subsurface interstitial C under the Mo(110) surface (1.8 C atoms/nm², most stable site 2.15 to 4.3 Å deep) was studied in rev-vdW-DF2, where its vibrational frequency of C in the fixed host (lowest of three modes) equals 518 cm⁻¹, its vibrational frequency of C in the fixed host (middle of three modes) equals 537 cm⁻¹ and its vibrational frequency of C in the fixed host (highest of three modes) equals 859 cm⁻¹.

interstitial carbon just below the silicon-terminated (111) surface of C54-phase TiSi2 (axes a < b < c, 1.5 C atoms/nm², most stable site 2.15 to 4.3 Å deep) was studied in rev-vdW-DF2 (remark: the clean surface is partly reconstructed), where its vibrational frequency of C in the fixed host (lowest of three modes) equals 321 cm⁻¹, its vibrational frequency of C in the fixed host (middle of three modes) equals 469 cm⁻¹ and its vibrational frequency of C in the fixed host (highest of three modes) equals 568 cm⁻¹.